First-principles data

Calculations on (CH₃)₂NNH₂ on Cp-precovered Rh(111) (1.9 Cp/nm²) (in-plane cell area 1.57 nm²) with r2SCAN+rVV10//rev-vdW-DF2 (remark: the same calculation in rev-vdW-DF2 missed its lab check on clean surfaces; the slab's lower magnetic state isn't used; the clean surface's cell may differ in width) yield a change in adsorption energy relative to the clean surface (positive = weaker binding) of 0.50 eV.
Calculations on SiCl4 adsorbed on Ni/Si-terminated NiSi(111) precovered with 1.9 (EtCp) per nm² (1.54 nm² cell) with RPBE//rev-vdW-DF2 (remark: the same calculation in rev-vdW-DF2 missed its lab check on clean surfaces; the clean surface's cell may differ in width) yield a change in adsorption energy relative to the clean surface (positive = weaker binding) of -0.04 eV.
Calculations on CH₃ on iPr-amd-precovered Co/Si-terminated CoSi(100) (1.3 iPr-amd/nm²) (1.56 nm² cell, iPr-amd: N,N'-diisopropylacetamidinate) with RPBE//rev-vdW-DF2 (remark: the same calculation in rev-vdW-DF2 missed its lab check on clean surfaces; the clean surface's cell may differ in width) yield a change in adsorption energy relative to the clean surface (positive = weaker binding) of 0.31 eV.
With optB88-vdW//rev-vdW-DF2, we obtain for (CH3)2NNH2 adsorbed on Mo(110) precovered with 10.7 NH per nm² (1.12 nm² cell) (remark: the same calculation in rev-vdW-DF2 missed its lab check on clean surfaces; it binds differently on the clean surface) a change in adsorption energy relative to the clean surface (positive = weaker binding) of 1.08 eV.
With optB88-vdW//rev-vdW-DF2, we obtain for CH3CH2O adsorbed on Ir(111) precovered with 1.9 (Cp) per nm² (1.61 nm² cell) (remark: the same calculation in rev-vdW-DF2 missed its lab check on clean surfaces; the layer has a lower arrangement that the search missed; the clean surface's cell may differ in width) a change in adsorption energy relative to the clean surface (positive = weaker binding) of 0.03 eV.
Calculations on CH₃C(C)NC adsorbed on the mixed aluminum/cobalt-terminated (110) face of CoAl already covered with 2.2 iodine atoms per square nanometer (in-plane cell area 0.91 nm²) with r2SCAN+rVV10//rev-vdW-DF2 (remark: the same calculation in rev-vdW-DF2 missed its lab check on clean surfaces; the energy of spin polarization is rev-vdW-DF2's; the program warned about an electronic state; the slab's lower magnetic state isn't used) yield a change in adsorption energy relative to the clean surface (positive = weaker binding) of -0.15 eV.
With optB88-vdW//rev-vdW-DF2, we obtain for SiHCl₃ adsorbed on the Si-terminated TaSi₂(101̄2) surface pre-covered by 7.9 Cl nm⁻² (in-plane cell area 1.53 nm²) (remark: the same calculation in rev-vdW-DF2 missed its lab check on clean surfaces; the surface itself rearranges; the layer rearranges into a lower form than its reference; an adsorbed state may be short-lived; may include a further rebuilding of the surface; the clean surface was searched harder than the layer) a change in adsorption energy relative to the clean surface (positive = weaker binding) of 0.10 eV.
With r2SCAN+rVV10//rev-vdW-DF2, we obtain for SiH₃SiHSiH₃/(CH₃)₃CN-covered tetragonal MoSi₂(112) (Si-terminated, 2.4 (CH₃)₃CN/nm²) (in-plane cell area 1.65 nm²) (remark: the same calculation in rev-vdW-DF2 missed its lab check on clean surfaces; the layer rearranges into a higher form than its reference, and a lower one may exist; the clean surface's cell may differ in width) a change in adsorption energy relative to the clean surface (positive = weaker binding) of 0.52 eV.